Simulation summary

| Compound | Theory | Remark | Unrelaxed work of separation W_sep [J/m^2] | Interlayer distance [Å] | Work function Φ of the contact [eV] | Change in E_vac after adding the 2D layer [eV] |
|---|---|---|---|---|---|---|
| monolayer MoS₂ in contact with Pd(100) | r²SCAN+rVV10 | - | 1.659 | 2.211 | 5.160 | -0.032 |
| monolayer HfS₂ in contact with Ti(112̄0) | r²SCAN+rVV10 | the sheet didn't stay whole | 3.602 | 1.379 | 3.257 | 1.825 |
| monolayer PbI₂ in contact with Al(110) | r²SCAN+rVV10 | - | 0.268 | 3.20 | 4.052 | -0.062 |
| monolayer arsenene on Cr(100) | r²SCAN+rVV10 | the sheet didn't stay whole | 4.710 | 1.764 | 4.148 | 0.553 |